| formula | symmetry | system | theory | remark | result | expt. |
|---|---|---|---|---|---|---|
| LaRhBiO6 | P312 | - | PBEsol | - | formation energy from the elements -1.63 eV per atom | - |
| CaMg₂S₃ | No. 164 | - | RS-DDH | - | calculated direct band gap 4.726 eV | - |
| manganese ditelluride | No. 194 | - | LDA | not the ground state | electronic density of states near the Fermi level (within about 0.2 eV) 0.884 states/eV per atom; spin polarization near the Fermi level -25.99 %; max. atomic spin moment ms 3.166 μ_B; polycrystalline shear modulus in the Voigt-Reuss-Hill approximation 19.88 GPa; Young's modulus (Voigt–Reuss–Hill average) 50.43 GPa; C11 77.09 GPa | MnTe2 (cubic, Pa-3): ordered moment = 5 μB (for Mn, 4.2 K) |
| CaYPt₂ | No. 123 | - | HSE06 | - | electronic density of states near the Fermi level (within about 0.2 eV) 0.412 states/eV per atom; avg. Fermi velocity vF 6.689 10⁵ m/s | - |
| ordered MgSe₀.₄Te₀.₆ | No. 160 | - | HISS | - | calculated direct band gap 3.028 eV; directionally averaged hole effective mass (harmonic mean) 0.556 m_0 | - |
| W₂CrSi₂C₅ | No. 156 | - | rSCAN | - | electronic density of states near the Fermi level (within about 0.2 eV) 0.311 states/eV per atom; spin polarization near the Fermi level -21.24 %; max. atomic spin moment ms 1.917 μ_B | - |
| Ta₂Mo₃Ni | No. 166 | - | MACE-MPA-0 (machine-learned potential) | - | lowest zone-center optical phonon frequency (negative if imaginary) 77.22 cm^-1 | - |
| Nb₄Au₃ | No. 191 | fixed Nb₄Cu₃ cell | HSE06 | without LO-TO splitting | top zone-centre optical mode 364 cm^-1 | - |